Cr3KCs2Te6 (space group C2/m, #12) / vdW-DF-cx / magnetic moment 0.75 μB per atom